Simulation summary

Compound, Space group, Functional, Excess enthalpy over a mechanical mixture of Imm2 In3PAsSb and Imm2 In3PAsBi [meV per atom]
As2BiIn6P2Sb, "C2, No. 5", PBEsol, 0.936